monoclinic ZrO2, Cl substitutional on O (Cl_O), defect charge 0, O site with CN = 3, C1 point symmetry by HSE06 at r²SCAN's lattice => ⟨d(Cl–Zr)⟩ over 2 Zr neighbors of the defect Cl 2.432 Å